Calculated properties

[PBEsol on r²SCAN+rVV10 geometries] isolated slab with 8 metal-atom layers built from bulk P21/c Hf₀.₅Zr₀.₅O₂ in the (1̄01) orientation, Hf/Zr alternating plane by plane, after adsorption of 5 H₂O per side per 35 Å² cell (remark: not checked against measurements; some molecules are loosely bound and turn easily; sensitive to the arrangement of H): abs(E_vac(top face) − E_vac(bottom face)) = 0.00 eV
[LDA on r²SCAN+rVV10 geometries] freestanding ZrO₂ membrane with (001) faces and 6 cation layers, derived from the tetragonal P42/nmc polymorph, indexed with a = 3.6 Å, b = 3.6 Å, c = 5.2 Å, coverage of 1 H₂O per 26 Å² on each surface (remark: not checked against measurements; the film left that phase as it relaxed, and what it became depends on the search; sensitive to the arrangement of H): abs(E_vac(top face) − E_vac(bottom face)) = 0.00 eV
[r²SCAN on r²SCAN+rVV10 geometries] freestanding HfO₂ membrane with (110) faces and 2 cation layers, derived from the tetragonal P42/nmc polymorph, indexed with a = 3.6 Å, b = 3.6 Å, c = 5.2 Å, coverage of 2 H₂O per 26 Å² on each surface (remark: not checked against measurements; sensitive to the arrangement of H): abs(E_vac(top face) − E_vac(bottom face)) = 0.01 eV
[r²SCAN on r²SCAN+rVV10 geometries] a free-standing (001) film of 6 cation layers cut from anatase (I41/amd) TiO2, 2×2 cell, with 6 H2O taken up on each face per 57 Å² cell (remark: not checked against measurements; some molecules are loosely bound and turn easily; sensitive to the arrangement of H): abs(E_vac(top face) − E_vac(bottom face)) = 0.07 eV
[r²SCAN on r²SCAN+rVV10 geometries] 12-cation-layer α-Al₂O₃(101̄0) slab (corundum, R3̄c) in vacuum, indexed with a = 4.8 Å, b = 4.8 Å, c = 13.0 Å, coverage of 3 NH₃ per 62 Å² on each surface (remark: not checked against measurements; sensitive to the arrangement of H): abs(E_vac(top face) − E_vac(bottom face)) = 0.00 eV
[LDA on r²SCAN+rVV10 geometries] a free-standing (111) film of 5 cation layers cut from cubic (fluorite, Fm-3m) CeO2, with 3 H2O taken up on each face per 51 Å² cell (remark: not checked against measurements; sensitive to the arrangement of H): abs(E_vac(top face) − E_vac(bottom face)) = 0.43 eV
[r²SCAN+rVV10] a free-standing (10-10) film of 6 cation layers cut from wurtzite (P63mc) AlN, 2×1 cell, with 3 HF taken up on each face per 31 Å² cell (remark: not checked against measurements; some molecules are loosely bound and turn easily; sensitive to the arrangement of H): abs(E_vac(top face) − E_vac(bottom face)) = 0.00 eV, shift in bulk-based ionization potential from the bare-slab value (averaged over both surfaces) = 2.26 eV
[PBEsol on r²SCAN+rVV10 geometries] free-standing wurtzite (P6_3mc) ZnO(112̄0) slab with 10 cation layers, NH₃ uptake: 1 per 29 Å² per face (remark: not checked against measurements; sensitive to the arrangement of H): abs(E_vac(top face) − E_vac(bottom face)) = 0.00 eV